Simulation summary

## wurtzite ZnO, Cu-N pair (Cu(Zn)–N(O)), charge -1, spin 1/2, about C3v symmetry, nucleus: Zn with 4 O at 1.95 to 1.98 Å, 3.25 Å from the atom with the most spin, mean of 3 alike
DD-PBE0 on HSE06 geometries results
remark: the isotropic part lacks core polarization
isotropic hyperfine coupling constant of ⁶⁷Zn: 1.95 MHz
⁶⁷Zn anisotropic hyperfine constant b (A∥ = a + 2b): 0.32 MHz